Calculated properties

Formula; Space group; System; Functional; Remark; Result
Cd3Te2Se; Imm2; reaction: uptake_O2; the RPA on a reaction (on r²SCAN's orbitals, with some energies from r²SCAN+rVV10); with the correction of another form of a product; exothermicity of O2 uptake (RPA) 3.53 eV per molecule
SrW3; P4/nmm; -; DFT (r2SCAN); -; "maximum local moment m_max 0.14 μB; saturation magnetic polarisation Js 0.03 T; abs((N_↑ − N_↓)/(N_↑ + N_↓)) at EF 4 %"